Calculated properties

Crystal & Space group & Theory & Remark & Result & expt. \\
\hline
monoclinic Ge4 Mg1 Se5 & C2/m & r2SCAN & - & orientationally averaged effective hole mass (harmonic average) 0.090 m_0 & - \\
Ca2MnO3 & P-3m1 & HSE06 & doubtful & orientationally averaged effective hole mass (harmonic average) 1.234 m_0 & - \\
monoclinic Mg1 O3 Ti1 & C2/m & PBEsol & - & orientationally averaged effective hole mass (harmonic average) 2.501 m_0; VRH shear modulus G 56.94 GPa; Young's modulus (Voigt–Reuss–Hill average) 147.6 GPa; Poisson's ratio ν$_H$ in the Hill approximation 0.296; aggregate compressional wave velocity V$_P$ 7.513 km/s & Mg1 O3 Ti1 (ilmenite structure, R-3): longitudinal speed of sound 8.38 km/s (polycrystal) \\
SrSnSb2O8 & C2/m & r2SCAN & doubtful: two programs disagree under PBEsol & orientationally averaged effective hole mass (harmonic average) 2.582 m_0 & - \\
Ga2Ge2O7 & Fd-3m & LDA & - & orientationally averaged effective hole mass (harmonic average) 1.485 m_0 & - \\
orthorhombic Cd2 S3 Se1 Zn2 & Cmm2 & r2SCAN+D3(BJ) & - & orientationally averaged effective hole mass (harmonic average) 0.361 m_0 & - \\
monoclinic Al1 As4 B2 Ga1 & Pm & HLE17 & - & orientationally averaged effective hole mass (harmonic average) 0.189 m_0 & - \\
tetragonal Al1 Ga1 N4 Sc2 & I$\bar{4}$ & r2SCAN & - & orientationally averaged effective hole mass (harmonic average) 2.620 m_0 & - \\
trigonal Cs1 La1 O8 Se2 & P$\bar{3}$m1 & PBEsol & doubtful & orientationally averaged effective hole mass (harmonic average) 2.627 m_0 & - \\
trigonal Be1 S3 Te1 Zn3 & P3m1 & r2SCAN+rVV10 & - & orientationally averaged effective hole mass (harmonic average) 0.315 m_0 & - \\
LiLuNiSn & F-43m & mBJ & - & orientationally averaged effective hole mass (harmonic average) 0.242 m_0 & - \\
orthorhombic As2 Ge1 K1 Rb1 & Ima2 & rev-vdW-DF2 & - & orientationally averaged effective hole mass (harmonic average) 0.953 m_0 & - \\
trigonal Cd1 Hg1 Te6 Zn4 & P3m1 & PBEsol & - & orientationally averaged effective hole mass (harmonic average) 0.165 m_0; VRH shear modulus G 19.05 GPa; Young's modulus (Voigt–Reuss–Hill average) 50.24 GPa; elastic constant C$_{11}$ 71.72 GPa; elastic constant C$_{12}$ 34.77 GPa & - \\
cubic Ba1 Bi1 Hg1 K1 & F$\bar{4}$3m & PBEsol & - & orientationally averaged effective hole mass (harmonic average) 0.404 m_0; VRH shear modulus G 15.07 GPa; Young's modulus (Voigt–Reuss–Hill average) 37.49 GPa; elastic constant C$_{11}$ 40.34 GPa; elastic constant C$_{12}$ 16.36 GPa & - \\
monoclinic Pt1 S6 Sn1 Zr1 & Cm & LDA & - & orientationally averaged effective hole mass (harmonic average) 0.834 m_0 & - \\
Cd4As5P3 & P2 & r2SCAN & doubtful & orientationally averaged effective hole mass (harmonic average) 0.218 m_0 & - \\
monoclinic Ga1 K2 Se6 Tl1 & Cm & r2SCAN & - & orientationally averaged effective hole mass (harmonic average) 0.408 m_0; largest normal-mode wavenumber at the simulation cell's Brillouin-zone center 214.6 cm-1 & - \\
rhombohedral ordered GeSe$_{0.5}$Te$_{0.5}$ & R3m & LAK & doubtful: the gap is so narrow that the bands may be inverted & orientationally averaged effective hole mass (harmonic average) 0.367 m_0 & - \\
orthorhombic Cs1 F7 Sc2 & Cmmm & PBEsol & - & orientationally averaged effective hole mass (harmonic average) 2.652 m_0; VRH shear modulus G 41.96 GPa; Young's modulus (Voigt–Reuss–Hill average) 107.6 GPa; Poisson's ratio ν$_H$ in the Hill approximation 0.282; aggregate compressional wave velocity V$_P$ 5.866 km/s; polycrystalline transverse sound velocity 3.231 km/s & - \\
cubic Li1 Pt1 Sc1 Sn1 & F$\bar{4}$3m & MS2 & - & orientationally averaged effective hole mass (harmonic average) 0.324 m_0 & - \\
rhombohedral Nb1 Rb3 Se3 Te1 & R3m & r2SCAN+D3(BJ) & - & orientationally averaged effective hole mass (harmonic average) 1.533 m_0 & - \\
tetragonal As2 Si1 Sr1 & I$\bar{4}$2d & HISS & - & orientationally averaged effective hole mass (harmonic average) 0.301 m_0; VRH shear modulus G 18.87 GPa; Young's modulus (Voigt–Reuss–Hill average) 50.55 GPa; elastic constant C$_{11}$ 129.2 GPa; elastic constant C$_{12}$ 46.54 GPa; elastic constant C$_{13}$ 34.33 GPa & - \\
rhombohedral La2 O6 Sr1 Ti1 & R$\bar{3}$ & r2SCAN & - & orientationally averaged effective hole mass (harmonic average) 1.567 m_0 & - \\
MgHg2ZnTe4 & Pmm2 & r2SCAN+D3(BJ) & - & orientationally averaged effective hole mass (harmonic average) 0.166 m_0 & - \\